First-principles data

| compound | system | theory | remark | in-plane infrared intensity Ix + Iy per cell [km/mol] |
|---|---|---|---|---|
| α-cristobalite SiO2(101) surface with 4.9 single silanol groups per nm² | band of the umbrella of CH3 bonded to Si (3 modes per cell) at the reacting site before the step O-SiMe3* + MgCp2 → O-Mg(C5H5)* + Si(C5H5)Me3 (earlier: SiMe3(NMe2) binds at O-H and loses NMe2 as HNMe2), 1.6 nm² cell | PBEsol | not checked against measurements; rough, from few k-points | 99 |